Formula, System, Method, Remark, "Lowest principal value of the elastic dipole (positive if it expands the crystal) (charge -2, Fermi level at the valence band top) [eV]", "Middle principal value of the elastic dipole (positive if it expands the crystal) (charge -2, Fermi level at the valence band top) [eV]", "Highest principal value of the elastic dipole (positive if it expands the crystal) (charge -2, Fermi level at the valence band top) [eV]"
4H-silicon carbide, "complex of B on the C site and vanadium on the Si site, most stable geometry for each charge state", hybrid DFT (HSE06), the pair may not be bound; not checked against measurements, 13.8, 16.9, 16.9